F on O's site in amorphous In-Ga-Zn oxide (In:Ga:Zn = 5:1:3) (at an O site originally bonded to Ga at 1.92 Å, Zn at 2.14 Å, In at 2.26 Å, In at 2.28 Å) was studied in HISS (remark: a learned potential made the glass; not checked against measurements; one site in one model; one of its charges may have a lower form), where its (+1/-1) transition level below the conduction band equals -0.62 eV.

Ho-doped antipolar orthorhombic Pbca Hf0.5Zr0.5O2 with 6.25% Ho on the cation sites and 1.56% charge-compensating O vacancies on the O sites (zero external stress, random alloy modelled by one Hf15Zr15Ho2O63 SQS) was studied in HSE06 on r²SCAN+rVV10 geometries (remark: not checked against measurements; 4f levels left out), where its computed bandgap (counting any defect levels) equals 5.0 eV.

the aqueous Si(OH)F2-OSiH3 + OH⁻ reaction (Si–O cleavage, SiO2 cluster model) (2 additional explicit water molecules, 1 M etchant, associative mechanism) was studied in ωB97M-V/SMD//B3LYP-D4 (remark: this method missed its lab check; the change with temperature is unreliable), where its Gibbs energy of activation at 80 °C taken as the largest increase from the reactants or any preceding minimum equals 54.2 kJ/mol and its log10 of the per-bond transition state theory rate in s⁻¹ at 80 °C in 1 M etchant equals 4.9.

Within r²SCAN+rVV10//rev-vdW-DF2, the splitting of surface-bound Ta(CH3O)5(NH3) into surface-bound Ta(CH3O)4(NH3) and CH3O on the nitrogen-terminated (10-11) face of the epsilon phase of TaN (remark: the same calculation in rev-vdW-DF2 missed its lab check; the barrier may be too low, as DFT didn't follow the whole path) is found to have an E_TS − E_IS, with the adsorbed reactant as initial state of 0.03 eV.

Within DFT (r2SCAN), Ge at the Al position next to Si at the Al position (Ge(Al)–Si(Al)) in AlN (defect charge of -2) is found to have a q_Bader(N) averaged over 2 atoms 6.2 Å from the defect center of -2.41 e.

Within RPBE on rescaled r²SCAN geometries, an isolated [100] wire in vacuum, 1.32 nm in diameter, of ScAl in Pm-3m (24 atoms/cell, cell formula Al12Sc12) is found to have a max. site magnetic moment of 0.12 Bohr magnetons, a lowest site magnetic moment (largest moment taken as positive) of -0.02 Bohr magnetons and a net magnetic moment per 24-atom cell (sum of atomic moments) of 0.22 Bohr magnetons.

Within rev-vdW-DF2, monolayer boron phosphide on a polar monolayer of α-In2Se3-type Ga2S3 (2×2 on √3×√3 cells, rotated by 30°, the polar layer strained to fit, the polar layer's dipole towards boron phosphide, which lies on its fourfold side) (remark: not checked against measurements) is found to have a valence band offset (boron phosphide's edge minus the polar layer's) of 0.374 eV, a valence band edge of boron phosphide relative to the vacuum below the polar layer of -6.717 eV, a conduction band offset (boron phosphide's edge minus the polar layer's) of -0.147 eV and a conduction band edge of boron phosphide relative to the vacuum below the polar layer of -5.808 eV.

polar orthorhombic (Pca21) ZrO2 with Sc on 12.5% of the cation sites and Mo on 6.25% of the cation sites (σ = 0, Zr26Sc4Mo2O64 SQS (one configuration), monodomain, direction 1 = longest axis, direction 3 = +P defined from the fluorite structure) was studied in DFT (PBEsol) (remark: not checked against measurements), where its thin-film piezoelectric coefficient d33,f along c, substrate-clamped equals -5.46 pm/V.

Within DFT (r2SCAN), Ga at the Zn position next to a Zn-site vacancy (Ga(Zn)–V(Zn)) in ZnO (N↑ − N↓ equivalent to 2 μB at q = +1 and 1 μB at q = 0) (remark: less sure for a partly filled level; one charge would lose its carrier to a band) is found to have a ΔQ (+1/0) of 0.55 amu^½ Å and a peak atomic displacement for the +1/0 charge-state pair of 0.02 Å.

the reaction [Cu(NH2OH)2(H2O)4]²⁺ + NH2OH ⇌ [Cu(NH2OH)3(H2O)3]²⁺ + H2O in aqueous solution (ligand, in any protonation state: hydroxylamine) was studied in PBE0-D3(BJ)/SMD//B3LYP-D4 with 12 explicit outer waters (remark: the same calculation in ωB97M-V/SMD missed its lab check; the method's mean absolute error on like measurements is 3.3 log units), where its log10 K_assoc at T = 25 °C equals 4.6.

Ti_i at the Lomer dislocation in Ge in Fd-3m (Burgers vector 1/2⟨110⟩, line along ⟨110⟩, glide plane (001), core structure: 5/7 ring, one defect per 16.1 Å of line) was studied in HSE06 on r²SCAN geometries (remark: the same calculation in r2SCAN missed its lab check in Si; may be much too strong, as the cell's other dislocations add to the shear; an electronic state is unsure; the crystal between the cell's cores is strongly sheared), where its defect–dislocation interaction energy, attraction counted as positive, Fermi energy 0.05 eV above the valence band edge equals 0.40 eV and its defect–dislocation interaction energy, attraction counted as positive, Fermi energy 0.14 eV above the valence band edge equals 0.49 eV.

A (10-10)-oriented surface of ZrB2 in P6/mmm (AlB2-structured slab, 16.5 Å thick, cut with steps, 3.17 by 7.10 Å periodic cell, the B atom 2.45 Å below the topmost atom) was studied in DFT (r2SCAN) (remark: r2SCAN probably overstates the clean faces' magnetism), where its Bader charge equals -1.27 e, its minimum B-B distance equals 1.811 Å and its atomic magnetic moment equals 0.00 Bohr magnetons.